Pd2CuIn4 (R-3m), (10-11) surface, 10.9 Å film
functional: PBEsol
calculated E_g: 0.0 eV